## bare c-TaN(100) (distorted), full inhibitor layer of acetic acid (bound by AcOH → C2H3O2* + ½ H2), lateral cell area 1.54 nm², 5.2 molecules per square nanometre
r2SCAN+rVV10 results
remark: its electronic state is in doubt; r2SCAN+rVV10's magnetism here may be an artefact
mean d_O-Ta at the adsorbate-surface interface: 2.13 Å
mean Bader (QTAIM) charge of a molecule's largest adsorbed fragment: -0.71 e
change in the surface-normal dipole moment per cell compared with the uninhibited surface, positive if its positive end is on the vacuum side: 0.64 e Å